{"compound": "Zr₆MnTe₂", "space_group": "P31m", "system": "Mn_Te[0] defect, 27 atoms per supercell, pure elements as reference", "method": "PBE", "energy of formation [eV]": 2.68}